Simulation summary

PaPuP2 in R-3m
functional: DFT (r2SCAN)
protactinium 6d occupation number per atom: 3.0
protactinium 5f occupation number per atom: 1.6
occupied Pa 5f band centre relative to EF: -1.41 eV
plutonium 6d occupation number per atom: 2.4
plutonium 5f occupation number per atom: 5.3
occupied Pu 5f band centre relative to EF: -1.17 eV

ScMg₂Zn₉ in R3̄m
functional: DFT (r2SCAN)
scandium 3d occupation number per atom: 2.3
occupied Sc 3d band centre relative to EF: -1.76 eV
zinc 3d occupation number per atom: 10
occupied Zn 3d band centre relative to EF: -7.97 eV

Hf₂MoRu in P4/mmm
functional: DFT (r2SCAN)
hafnium 5d occupation number per atom: 2.9
occupied Hf 5d band centre relative to EF: -2.10 eV
molybdenum 4d occupation number per atom: 5.4
occupied Mo 4d band centre relative to EF: -1.55 eV
ruthenium 4d occupation number per atom: 7.4
occupied Ru 4d band centre relative to EF: -2.38 eV

Cs₄PaU₃O₁₂ in Im3̄m
functional: r²SCAN+U
uranium 6d occupation number per atom: 1.6
barycentre of the filled part of the U 6d band referenced to the valence band edge Ev: -3.42 eV
uranium 5f occupation number per atom: 2.5
barycentre of the filled part of the U 5f band referenced to the valence band edge Ev: -1.27 eV
oxygen 2p occupation number per atom: 4.7
barycentre of the filled part of the O 2p band referenced to the valence band edge Ev: -2.24 eV

CuAu5Bi4 in I4
functional: DFT (r2SCAN)
bismuth 6p occupation number per atom: 3.2
occupied Bi 6p band centre relative to EF: -3.34 eV

LaCe₂Rh₂Pd₂Si₄ in Immm
functional: DFT (r2SCAN)
lanthanum 5d occupation number per atom: 2.1
occupied La 5d band centre relative to EF: -2.52 eV
lanthanum 4f occupation number per atom: 0.2
occupied La 4f band centre relative to EF: -1.74 eV
cerium 5d occupation number per atom: 2.1
occupied Ce 5d band centre relative to EF: -2.65 eV

ordered CaHf₀.₅Zr₀.₅As₂ in P2/m
functional: DFT (r2SCAN)
hafnium 5d occupation number per atom: 2.7
zirconium 4d occupation number per atom: 2.8
arsenic 4s occupation number per atom: 1.6
occupied As 4s band centre relative to EF: -10.62 eV
arsenic 4p occupation number per atom: 4.3
occupied As 4p band centre relative to EF: -2.53 eV

Sr₆BiFe(BO₃)₆ in R3̄
functional: r²SCAN+U
boron 2p occupation number per atom: 1.0
barycentre of the filled part of the B 2p band referenced to the valence band edge Ev: -4.43 eV
oxygen 2p occupation number per atom: 5.1
barycentre of the filled part of the O 2p band referenced to the valence band edge Ev: -2.79 eV

Th₂PtP₂ in P6₃/mmc
functional: DFT (r2SCAN)
phosphorus 3p occupation number per atom: 3.6
occupied P 3p band centre relative to EF: -3.68 eV

MgHfRuRh in F4̄3m
functional: DFT (r2SCAN)
hafnium 5d occupation number per atom: 2.9
occupied Hf 5d band centre relative to EF: -2.57 eV
ruthenium 4d occupation number per atom: 7.7
occupied Ru 4d band centre relative to EF: -1.76 eV
rhodium 4d occupation number per atom: 8.5
occupied Rh 4d band centre relative to EF: -2.57 eV

Sc₃Ag₂Ga in P4/mmm
functional: DFT (r2SCAN)
gallium 4p occupation number per atom: 2.6
occupied Ga 4p band centre relative to EF: -2.42 eV

La₂PdPt₃Al₂ in P3m1
functional: DFT (r2SCAN)
platinum 5d occupation number per atom: 9.0
occupied Pt 5d band centre relative to EF: -3.62 eV
aluminum 3p occupation number per atom: 2.1
occupied Al 3p band centre relative to EF: -3.42 eV

Ca2MnRhO6 in P21/m
functional: r²SCAN+U
manganese 3d occupation number per atom: 4.8
occupied Mn 3d band centre relative to EF: -4.53 eV
rhodium 4d occupation number per atom: 6.9
occupied Rh 4d band centre relative to EF: -3.60 eV
oxygen 2p occupation number per atom: 5.1
occupied O 2p band centre relative to EF: -3.26 eV

C9H11NOS in P-1
functional: r²SCAN+rVV10
carbon 2p occupation number per atom: 2.8
barycentre of the filled part of the C 2p band referenced to the valence band edge Ev: -4.89 eV
hydrogen 1s occupation number per atom: 0.6
barycentre of the filled part of the H 1s band referenced to the valence band edge Ev: -5.54 eV
oxygen 2p occupation number per atom: 4.0
barycentre of the filled part of the O 2p band referenced to the valence band edge Ev: -5.20 eV

CaRh₄Ge₆ in I4̄2m
functional: DFT (r2SCAN)
rhodium 4d occupation number per atom: 8.4
occupied Rh 4d band centre relative to EF: -3.45 eV
germanium 4s occupation number per atom: 1.5
occupied Ge 4s band centre relative to EF: -9.06 eV
germanium 4p occupation number per atom: 2.6
occupied Ge 4p band centre relative to EF: -3.69 eV

Ag₆(PF₆)F₆ in R3̄
functional: DFT (r2SCAN)
silver 4d occupation number per atom: 9.8
occupied Ag 4d band centre relative to EF: -1.50 eV
phosphorus 3p occupation number per atom: 0.8
occupied P 3p band centre relative to EF: -9.01 eV
fluorine 2p occupation number per atom: 5.6
occupied F 2p band centre relative to EF: -4.89 eV

Pr₁₂Re₅C₁₅ in P6̄2m
functional: DFT (r2SCAN)
praseodymium 5d occupation number per atom: 2.0
occupied Pr 5d band centre relative to EF: -2.93 eV
rhenium 5d occupation number per atom: 5.6
occupied Re 5d band centre relative to EF: -3.43 eV
carbon 2p occupation number per atom: 3.2
occupied C 2p band centre relative to EF: -3.65 eV

Fe₂Al in I4₁/amd
functional: DFT (r2SCAN)
iron 3d occupation number per atom: 6.8
occupied Fe 3d band centre relative to EF: -2.86 eV
aluminum 3p occupation number per atom: 2.6
occupied Al 3p band centre relative to EF: -4.10 eV

In₃NpF₇ in Cm
functional: r²SCAN+U
neptunium 5f occupation number per atom: 3.6
barycentre of the filled part of the Np 5f band referenced to the valence band edge Ev: -1.76 eV
fluorine 2p occupation number per atom: 5.5
barycentre of the filled part of the F 2p band referenced to the valence band edge Ev: -4.64 eV

CaPd₂Zn₂ in I4/mmm
functional: DFT (r2SCAN)
palladium 4d occupation number per atom: 9.6
occupied Pd 4d band centre relative to EF: -3.10 eV
zinc 3d occupation number per atom: 10
occupied Zn 3d band centre relative to EF: -7.31 eV

C₁₃H₁₄Br₂Ti in C2/c
functional: r²SCAN+rVV10
titanium 3d occupation number per atom: 2.6
carbon 2p occupation number per atom: 3.1
hydrogen 1s occupation number per atom: 0.7
barycentre of the filled part of the H 1s band referenced to the valence band edge Ev: -5.63 eV
bromine 4p occupation number per atom: 5.5
barycentre of the filled part of the Br 4p band referenced to the valence band edge Ev: -1.79 eV

BaZnMnSe₃ in Cmcm
functional: r²SCAN+rVV10
selenium 4p occupation number per atom: 5.2
barycentre of the filled part of the Se 4p band referenced to the valence band edge Ev: -2.52 eV

RaZrSi₃O₉ in P6̄c2
functional: DFT (r2SCAN)
zirconium 4d occupation number per atom: 1.7
barycentre of the filled part of the Zr 4d band referenced to the valence band edge Ev: -3.24 eV
silicon 3p occupation number per atom: 0.9
barycentre of the filled part of the Si 3p band referenced to the valence band edge Ev: -4.27 eV
oxygen 2p occupation number per atom: 5.1
barycentre of the filled part of the O 2p band referenced to the valence band edge Ev: -2.48 eV

Ti₆Mn₅Co in Immm
functional: DFT (r2SCAN)
titanium 3d occupation number per atom: 3.0
occupied Ti 3d band centre relative to EF: -1.86 eV
manganese 3d occupation number per atom: 5.9
occupied Mn 3d band centre relative to EF: -1.81 eV
cobalt 3d occupation number per atom: 7.9
occupied Co 3d band centre relative to EF: -2.29 eV

Ni₂Cu₂AuZn₂ in C2/m
functional: DFT (r2SCAN)
zinc 3d occupation number per atom: 10
occupied Zn 3d band centre relative to EF: -7.62 eV

Ba₂CaAg₃Sn₄ in P4̄m2
functional: DFT (r2SCAN)
tin 5p occupation number per atom: 3.4
occupied Sn 5p band centre relative to EF: -1.72 eV

BaPt₂ZnIn in I4̄m2
functional: DFT (r2SCAN)
barium 5p occupation number per atom: 6.0
occupied Ba 5p band centre relative to EF: -13.36 eV
platinum 5d occupation number per atom: 9.3
occupied Pt 5d band centre relative to EF: -3.04 eV
zinc 3d occupation number per atom: 10
occupied Zn 3d band centre relative to EF: -7.29 eV

Y₅AgAu₄ in P4/mmm
functional: DFT (r2SCAN)
yttrium 4d occupation number per atom: 2.1
occupied Y 4d band centre relative to EF: -2.48 eV
silver 4d occupation number per atom: 9.7
occupied Ag 4d band centre relative to EF: -5.21 eV
gold 5d occupation number per atom: 9.6
occupied Au 5d band centre relative to EF: -5.05 eV

Co₆CuGa₅ in Immm
functional: DFT (r2SCAN)
cobalt 3d occupation number per atom: 8.0
occupied Co 3d band centre relative to EF: -1.82 eV
copper 3d occupation number per atom: 9.7
occupied Cu 3d band centre relative to EF: -3.04 eV
gallium 4s occupation number per atom: 1.1
occupied Ga 4s band centre relative to EF: -7.61 eV

In₃Bi in I4/mmm
functional: r²SCAN+rVV10
indium 5s occupation number per atom: 1.4
occupied In 5s band centre relative to EF: -4.45 eV
indium 5p occupation number per atom: 1.6
occupied In 5p band centre relative to EF: -3.77 eV
bismuth 6s occupation number per atom: 1.8
occupied Bi 6s band centre relative to EF: -10.61 eV

V₂Cr₂Mn in Cmcm
functional: DFT (r2SCAN)
vanadium 3d occupation number per atom: 3.9
occupied V 3d band centre relative to EF: -1.66 eV
chromium 3d occupation number per atom: 5.2
occupied Cr 3d band centre relative to EF: -1.90 eV
manganese 3d occupation number per atom: 5.8
occupied Mn 3d band centre relative to EF: -2.47 eV

C₁₄H₂₂O₄ in P2₁
functional: r²SCAN+rVV10
carbon 2p occupation number per atom: 2.8
barycentre of the filled part of the C 2p band referenced to the valence band edge Ev: -4.31 eV
hydrogen 1s occupation number per atom: 0.7
barycentre of the filled part of the H 1s band referenced to the valence band edge Ev: -4.50 eV
oxygen 2p occupation number per atom: 4.4
barycentre of the filled part of the O 2p band referenced to the valence band edge Ev: -3.00 eV